The reaction C4H12NOSi* + H2O → C4H13NOSi + OH* at a full inhibitor layer of bis(dimethylamino)dimethylsilane (bound by SiMe2(NMe2)2 + H* → SiC4H12N* + C2H7N; 3.1 per nm²) on amorphous Ta2O5 film surface with an areal OH density of 4.7/nm² (1.27 nm² supercell, gas pressure 10 Pa) was studied in transition-state theory on HSE06-D3(BJ)//r2SCAN+rVV10 (remark: r2SCAN+rVV10 missed its lab check on layers' densities and losses; one patch of a glass that a learned potential made; the slab has a lower form), where its Arrhenius-form activation energy for release of the gaseous product from the surface at 250 °C equals 0.65 eV and its log10 of the desorption rate constant of the gaseous product in s⁻¹ at 250 °C equals 11.8.